Calculated properties

Compound; Space group; Case; Theory; Remark; Result; measured
diamond cubic Si; Fd-3m; (001) surface, 5.4 Å film, hydrogen-capped; GGA-PBEsol; -; ionization energy 5.36 eV; -
AlZnMn2; P4/mmm, #123; -; PET-OMat-S (machine-learned potential); -; energy of formation -0.14 eV/atom; -
Te2GeO6; P21/c, #14; -; SevenNet-0 (machine-learned potential); -; energy of formation -1.28 eV/atom; -
B2 CdCa; -; (110) surface plane, 13.3 Å film; GGA-PBEsol; -; work function 3.25 eV; -
molybdomenite (PbSeO3); -; two-dimensional crystal, 1 layer; LDA; -; ionization energy 5.88 eV; -
ZnCd4S3Se2; Cm, #8; P(S) center (site 1 of 3), 1 in 9; r²SCAN; doubtful: the moment doesn't fit the electron count, so bands are partly filled on this k-mesh; "net spin moment of the cell 0.548 μB; largest spin moment on one atom 0.079 μB"; -
AuPtTi2; P4/mmm, #123; (110) surface plane, 6.0 Å film; GGA-PBEsol; -; density of states within about 0.2 eV of the Fermi level 1.023 states/eV per atom; -
TiHfB2; P21/m, #11; neutral O(i) center, 32-atom cell; GGA-PBE; -; largest shift of a host atom 0.367 Å; -
SnNbS2Se2; Cm, #8; -; PBE+D3(BJ); -; volume 22.5 Å³/atom; -
CdZnS2; P-4m2, #115; -; r2SCAN+D3(BJ); -; elastic Debye temperature 272.7 K; -
MoNbS4; Cm, #8; -; PBE+D3(BJ); -; "lattice constant a 11.82 Å; lattice constant b 3.231 Å; lattice constant c 5.609 Å; density 4.980 g/cm³; mean distance to the nearest neighbour 2.416 Å; β of the conventional cell 99.22 °"; -
Mn; P4132, #213; (001) surface plane, 5.9 Å film; GGA-PBE; doubtful; work function 4.47 eV; Mn (I-43m): work function = 3.8 eV (photoelectric)
Ti2Sc2O7; C2/m, #12; Mg(Sc) center, 25% Mg; PBE+U; -; "computed widest gap near the Fermi level 3.700 eV; computed gap between filled and empty levels 0.000 eV"; -
ZnMgNF; P-6m2, #187; (11-20) surface plane, 5.3 Å film; PW91; doubtful: it includes the strain energy of another functional's geometry; surface energy 0.73 J/m2; -
In6AlGaN8; Cm; -; SevenNet-0 (machine-learned potential); -; "shear modulus (Hill average) 56.97 GPa; Young's modulus (Hill average) 149.3 GPa; highest zone-centre vibration of the computed cell 607.2 cm⁻¹; energy of mixing from In3GaN4 and In3AlN4 in the Pm structure -0.902 meV/atom"; -
SrFePdGe2; I-4m2; -; GGA-PBEsol; -; "lattice constant a 4.240 Å; lattice constant c 10.33 Å; density 7.069 g/cm³; mean distance to the nearest neighbour 2.614 Å; shortest distance between two atoms 2.444 Å"; -